Compound & Theory & ΔE$_B$(N 1s) [eV] & Si(2p) core-electron binding energy shift at the left atom [eV] \\
\hline
oxygen-bridged dimer of Si (left) and Si(NH) (right), each capped with fluorine, subjected to −1% strain & VASP (PBE, half hole) & -1.26 & 1.99 \\